DFT results

tetragonal BaCa$_{3}$Pd in I4mm
functional: PET-OMat-S (machine-learned potential)
average volume per atom: 40.1 Å^3/atom

hexagonal Zr$_{5}$Si$_{4}$ in P6$_{3}$/mcm, As$_{\mathrm{Si}}$ defect (13-fold site), 1 in 16
functional: PBEsol
near-Fermi-level density of states (DOS, window half-width ≈ 0.4 eV): 0.476 states/eV per atom

orthorhombic TaW$_{5}$Mo in Fmm2, vanadium at the tungsten position (site 1 of 5), 5% V
functional: vdW-DF2
near-Fermi-level density of states (DOS, window half-width ≈ 0.4 eV): 0.481 states/eV per atom

orthorhombic dimolybdenum carbide (Mo$_{2}$C) in Pnnm, (001)-oriented surface, 10.5 Å film
functional: r²SCAN+D3(BJ)-ATM
near-Fermi-level density of states (DOS, window half-width ≈ 0.2 eV): 0.704 states/eV per atom

rhombohedral Mn$_{3}$PtS$_{8}$ in R$\bar{3}$m, atomically thin sheet, 2 layers
functional: r2SCAN
directional harmonic mean hole mass ⟨1/m$_{h}$*⟩⁻¹: 0.708 m_e
maximum atom-resolved spin moment: 3.129 μ_B

La2RhBi4 in P-4m2, Pb substituting for Bi (site 2 of 3), 1 in 16
functional: r2SCAN
near-Fermi-level density of states (DOS, window half-width ≈ 0.4 eV): 0.667 states/eV per atom

TlF3 in Pnma, (010) surface, 10.6 Å film
functional: vdW-DF-cx
conduction band minimum below the vacuum level: 7.73 eV

orthorhombic CuAlSeTe in I2$_{1}$2$_{1}$2$_{1}$
functional: PET-OMat-S (machine-learned potential)
formation energy per atom: -0.46 eV/atom